First-principles data

vdW-DF-cx run on OsOBr₂ in Immm, same cell size and shape as OsOCl₂ finished: calculated VBM–CBM gap = 0.0 eV
HSE06 run on cadmium monoxide (CdO) in Fm3̄m, +0.8% (001) biaxial strain finished: calculated VBM–CBM gap = 0.8 eV; vs measured: unstrained CdO (Fm-3m): optical gap 2.5 eV (direct)